First-principles data

[r2SCAN+rVV10] Na3ErBr6 (space group C2): energy offset between the first and second valence bands = 0.01 eV
[r2SCAN+rVV10] Rb6AuBr5 (space group C2/m): energy offset between the first and second valence bands = 0.71 eV
[r²SCAN] full-Heusler Fe2TaAl (space group Fm-3m): energy offset between the first and second valence bands = 0.00 eV
[r²SCAN] bismuth orthoborate (BiBO3) (space group P2/c): energy offset between the first and second valence bands = 0.48 eV
[r²SCAN] Ba2Ta2TeO10 (space group Pbca): energy offset between the first and second valence bands = 0.00 eV
[r2SCAN+rVV10] HgCdSe2 (space group Pmn21): energy offset between the first and second valence bands = 0.00 eV
[r2SCAN+rVV10] NaHBrCl (space group Cm): energy offset between the first and second valence bands = 0.04 eV
[r2SCAN+rVV10] K4Sr2SnP4 (space group Cc): energy offset between the first and second valence bands = 0.07 eV
[r2SCAN+rVV10] CsPaCl14 (space group P1): energy offset between the first and second valence bands = 0.05 eV
[r²SCAN] In3O3N (space group R-3m): energy offset between the first and second valence bands = 0.00 eV
[r2SCAN+rVV10] ZnIBr2 (space group P1): energy offset between the first and second valence bands = 0.06 eV
[r2SCAN+rVV10] SeIBr (space group Cm): energy offset between the first and second valence bands = 0.56 eV
[r²SCAN] SrZn(SO4)2 (space group R-3): energy offset between the first and second valence bands = 0.00 eV
[r2SCAN+rVV10] C16H15N3O5 (space group P-1): energy offset between the first and second valence bands = 0.06 eV
[r²SCAN] Li3ScSe3 (space group R-3): energy offset between the first and second valence bands = 0.24 eV
[r²SCAN] RbHo2Cu3S5 (space group Cmcm): energy offset between the first and second valence bands = 0.00 eV
[r²SCAN] CaEr2S4 (space group Pnma): energy offset between the first and second valence bands = 0.11 eV
[r²SCAN] CaPmReN4 (space group P21/m): energy offset between the first and second valence bands = 0.29 eV
[r²SCAN] LaTiTa3O11 (space group C2): energy offset between the first and second valence bands = 0.00 eV
[r²SCAN] BaSc2S4 (space group Pnma): energy offset between the first and second valence bands = 0.02 eV
[r²SCAN] YbCN2 (space group Pnma): energy offset between the first and second valence bands = 0.00 eV
[r2SCAN+rVV10] FrLiSe (space group P4/nmm): energy offset between the first and second valence bands = 0.00 eV
[r²SCAN] Na2CaBiH (space group P4/mmm): energy offset between the first and second valence bands = 0.00 eV
[r²SCAN] zinc thioaluminate (ZnAl2S4) (space group Pm): energy offset between the first and second valence bands = 0.98 eV
[r²SCAN] HgAl2S4 (space group Fd-3m): energy offset between the first and second valence bands = 0.00 eV
[r2SCAN+rVV10] NdDyH2I4 (space group P-6m2): energy offset between the first and second valence bands = 0.29 eV
[r²SCAN] Ag2BeGeO4 (space group I-4): energy offset between the first and second valence bands = 0.08 eV
[r²SCAN] ZnGa2Se4 (space group P-42m): energy offset between the first and second valence bands = 0.00 eV
[r²SCAN] BiIn2SbO8 (space group Cmmm): energy offset between the first and second valence bands = 0.41 eV
[r²SCAN] Ca2ThSi8O20 (space group I422): energy offset between the first and second valence bands = 0.00 eV
[r2SCAN+rVV10] C4H8N10O6 (space group P-1): energy offset between the first and second valence bands = 0.03 eV
[r2SCAN+rVV10] FrRb2TaTe4 (space group I-42m): energy offset between the first and second valence bands = 0.09 eV